We ran DFT-PBE on N replacing C (next to 3 Si and 1 Ta) in TaSiC₂ [P3m1] (ε_biaxial = +4.5%, strain plane (0001) in the ordered-cell basis, N doping level 12.5%) and found that its a-axis length is 3.365 Å, its lattice constant c is 5.320 Å, its mean distance between the dopant and its 4 nearest neighbours is 2.045 Å and its change in average atomic volume is -1.509 %.
When a (100)-cut slab of indium antimonide (~12 Å thick, outermost Sb replaced by N) is calculated with rev-vdW-DF2 (remark: doubtful), the work function is 4.6 eV.